LaHfPd$_6$ (P4/mmm), (113) surface plane / r²SCAN / γ$_{surf}$: 1.57 J/m²
hexagonal MnPtGa (P63/mmc), (10-12) surface / r²SCAN / γ$_{surf}$: 1.33 J/m²
lithium aluminum disulfide (Pna2$_1$), (100) surface plane / r²SCAN / γ$_{surf}$: 0.67 J/m²
Ag$_2$HgSiTeSe$_3$ (Cm), (11$\bar{1}$) surface plane / r2SCAN+rVV10 (remark: perhaps lowered by a distortion) / γ$_{surf}$: 0.39 J/m²
Zr$_6$CN$_3$ (R3), (11$\bar{2}$6) surface plane / r2SCAN+rVV10 / γ$_{surf}$: 2.48 J/m²
TaZn$_2$ (P6$_3$/mmc), (20$\bar{2}$1) surface plane / r²SCAN / γ$_{surf}$: 2.15 J/m²
Mn$_5$As$_4$ (Cmc2$_1$), (110) surface plane / r²SCAN / γ$_{surf}$: 0.91 J/m²
Mg$_4$TiN$_4$ (P$\bar{1}$), (101) surface plane / r²SCAN / γ$_{surf}$: 1.68 J/m²
Fe$_7$PtN$_2$ (P4/mmm), (100) surface plane / r²SCAN / γ$_{surf}$: 1.82 J/m²
Na$_2$ZnBr$_4$ (Pnma), (010) surface plane / r²SCAN / γ$_{surf}$: 0.21 J/m²
Sc$_2$InO (Cmcm), (131) surface plane / r²SCAN / γ$_{surf}$: 1.17 J/m²
Cd3SiO5 (P4/nmm), (001) surface / r²SCAN / γ$_{surf}$: 1.18 J/m²